r²SCAN+SOC predicts that a (001)-oriented La2GaTe surface [Cmcm, orthorhombic] (17.4 Å thick) (remark: doubtful: it includes the strain energy of another functional's geometry) has a γ_surf of 0.86 J m-2. HSE06 hybrid DFT gives a (100)-oriented AuAg4In surface [C2/m, monoclinic] (4.3 Å thick) (remark: doubtful: it includes the strain energy of another functional's geometry) a γ_surf of 0.86 J m-2.